Crystal	Space group	System	Functional	Remark	Binding energy (positive if they attract) [eV]
aluminum	Fm3̄m	Ti_Al–Ti_Al defect pair, 4.96 Å pair in a 108-site cell, parent sites 4.88 Å apart, 2 host atoms common to both first shells	PBEsol on rescaled r2SCAN geometries	the same calculation in r2SCAN missed its lab check on indium's pairs in Cu and Ag	0.024